Simulation summary

At the r2SCAN level, HfTiSi$_4$ in Amm2 shows an enthalpy of formation of -0.55 eV atom⁻¹.
At the r2SCAN level, CuPH$_2$Se$_4$ in P1 shows an enthalpy of formation of -0.07 eV atom⁻¹.